Calculated properties

monoclinic Cs4SnSiSe6 (space group Cm) was studied in r2SCAN+rVV10 shifted to the HSE06 gap, where its index of refraction for b-polarized light (589 nm) equals 2.05, its refractive index for 589 nm light polarised at an angle of 18° to the a-axis equals 2.20 and its principal index of refraction at λ = 589 nm with vibration direction 51° from c equals 2.22.
monoclinic Ba3SrGa (space group C2/m) was studied in r2SCAN, where its heat of formation equals -0.17 eV per atom.